Simulation summary

Li2SrSiTe4 (I-42m, tetragonal) | HSE12s | calculated bandgap 1.3 eV
Si6C5Sn (P3m1, trigonal), at 0.5 GPa | r²SCAN+rVV10 | calculated bandgap 0.0 eV
niggliite (SnPt), +2.25% biaxial strain in the (11-20) plane | hybrid DFT (HSE06) | calculated bandgap 0.0 eV [expt.: unstrained SnPt (B8_1, P63/mmc): band gap = 0 eV (a metal, no gap)]
Mn2NdBaO6 (P4/mmm, tetragonal) | hybrid DFT (HSE06) | calculated bandgap 0.0 eV
SrB2MnO6 (R-3, rhombohedral), spins up-up-down | vdW-DF2 | calculated bandgap 1.7 eV
RuZrTi2N4 (P-6m2, hexagonal), at 3 GPa | HSE12 | calculated bandgap 0.0 eV
PdPt3Se8 (R-3m, rhombohedral), +1.8% shear strain between [11-20] and [0001] | HSE06+D3(BJ) | calculated bandgap 0.0 eV
Al5InP2As4 (P3m1, trigonal), at 2 GPa | SCAN | calculated bandgap 0.9 eV
GaCuSi2O6 (R3, rhombohedral), +2% biaxial strain in the (0001) plane | rSCAN | calculated bandgap 0.5 eV
Sr2STe (P4/nmm, tetragonal) | DD-r²SCANH | calculated bandgap 3.4 eV
orthorhombic-I hafnium oxide (Pbca, orthorhombic), +4.5% shear strain between [001] and [010] | DFT-PBEsol | calculated bandgap 4.3 eV [expt.: unstrained HfO2 (phase not stated): band gap = 5.8 eV (approximate value)]
In4SnS4 (Pa-3), on the lattice of In4SnSe4 | HSEsol | calculated bandgap 1.7 eV